Computed values

When TiGeSi (Fdd2, no. 43) is calculated with DFT-PBEsol, the density of states within about 0.4 eV of the Fermi level is 0.362 states/eV per atom.
When PdPtSi2 (Pmn2_1, no. 31) is calculated with MACE-MPA-0 (machine-learned potential) (remark: without LO-TO splitting), the top optical phonon is 349 cm-1.
When the (110) face of SnPd2Li (Fm-3m, no. 225) (9.0 Å thick) is calculated with DFT-PBE, the work function is 4.25 eV.
We ran SevenNet-0 (machine-learned potential) on the (110) face of PaYO4 (I4_1/amd, no. 141) (3.8 Å thick) and found that its surface energy is 0.91 J/m2.
When an atomically thin sheet of ordered MoSe0.25S1.25Te0.5 is calculated with LAK (remark: doubtful), the electron affinity is 4.07 eV.
We ran DFT (r2SCAN) on ordered Ge0.5Si2.5N4 (Pm, no. 6) and found that its theoretical widest gap near the Fermi level is 4.669 eV and its theoretical gap between filled and empty levels is 4.669 eV.
When a neutral Cu vacancy (16-fold site) in AuBe5-type Cu5Lu (24-atom host supercell, Cu-rich regime) is calculated with DFT (r2SCAN), the defect formation energy is 1.19 eV.
We ran DFT-PBE on the (001) face of anti-rutile dititanium nitride (7.5 Å thick) and found that its work function is 2.89 eV.
We ran PET-OMAD-S (machine-learned potential) on Y2Sc2AlIn3N8 (P2) and found that its volume is 12.2 Å³/atom.
We ran DFT (r2SCAN) on a neutral O vacancy in Na2MoO4 (Fd-3m) (28-atom cell, from the pure elements) and found that its defect formation energy is 5.34 eV.
We ran DFT-PBEsol on the (100) face of ordered AgIn0.5Al0.5Se2 (I-4, no. 82) (15.0 Å thick) and found that its surface energy is 0.59 J/m2.
We ran r²SCAN+rVV10 on ordered TiSi0.5Ge0.5 (Pmmm, no. 47) and found that its density of states within about 0.4 eV of the Fermi level is 0.564 states/eV per atom.